Calculated properties

* single adsorbed Ru atom at a B step on Ru(0001) with a triangular microfacet and an ordered Bi in every third edge site: RPBE (remark: the adatom is metastable, as it's lower once it enters or rearranges the surface; functionals disagree on its spin; the added element's arrangement is assumed) ΔE(terrace → step foot) -0.447 eV
* lone copper adatom at a close-packed step on Cu(100) whose edge has tungsten in every second site: r2SCAN+rVV10 (remark: the added element's arrangement is assumed) ΔE(terrace → step foot) -0.565 eV
* isolated Ir adatom at an Ge-alloyed B-type step edge on Ir(111) (Ge in alternate edge sites): RPBE (remark: the adatom is metastable, as it's lower once it enters or rearranges the surface; the added element's arrangement is assumed) ΔE(terrace → step foot) -0.910 eV